Within r²SCAN, Nb6SiC3 (P21/m) is found to have a density of 7.50 g/cm³, an energy above competing phases of 148 meV/atom, a cohesive energy of 7.14 eV/atom and a states at Fermi level of 0.41 per eV per atom.

Within HSE, ErCuO2 (R-3m, no. 166) is found to have a density of 7.32 g/cm³ and an energy above competing phases of -10 meV/atom.

Within r2SCAN+U, TlCrAsO6 (C2, no. 5) is found to have a density of 7.08 g/cm³ and an energy above competing phases of 15 meV/atom.

Dy2Hg3 (R-3m, no. 166) was studied in r²SCAN, where its density equals 12.49 g/cm³, its energy above competing phases equals 80 meV/atom and its states at Fermi level equals 0.38 per eV per atom.

Within r²SCAN, CuAuTe3 (C2/c, no. 15) is found to have a density of 7.46 g/cm³, an energy above competing phases of 142 meV/atom, a cohesive energy of 2.77 eV/atom and a states at Fermi level of 0.43 per eV per atom.

Within r2SCAN+rVV10, Pb2ZrS4 (Pbam, no. 55) is found to have a density of 6.09 g/cm³, an energy above competing phases of 24 meV/atom and a cohesive energy of 4.62 eV/atom.

Within r²SCAN, InAsO3 (Pnma) is found to have a density of 6.30 g/cm³, an energy above competing phases of 43 meV/atom and a cohesive energy of 4.27 eV/atom.

Na3CuO2 (Ibam) was studied in r²SCAN, where its density equals 3.41 g/cm³, its energy above competing phases equals 2 meV/atom and its cohesive energy equals 3.38 eV/atom.